Calculated properties

HISS run on V_O + N near the interface of a-Al2O3 on a-In3GaZn2O8, 0.4 angstroms inside the Al2O3 (amorphous) from interface 2 (remark: one site in one model; includes a wider rearrangement of the stack; the same calculation in HSE06 missed its lab check) finished: transition level above valence band of amorphous In3GaZn2O8 (+4/+2) = 1.80 eV, transition level above valence band of amorphous In3GaZn2O8 (+2/-1) = 2.41 eV
HISS run on missing In atom near the interface of amorphous HfO2 with amorphous In3GaZn2O8, 3.2 angstroms inside the In3GaZn2O8 (amorphous) from interface 1 (remark: one site in one model; the glass itself may hold the carrier; the same calculation in HSE06 missed its lab check) finished: transition level above valence band of amorphous In3GaZn2O8 (-1/-3) = 2.22 eV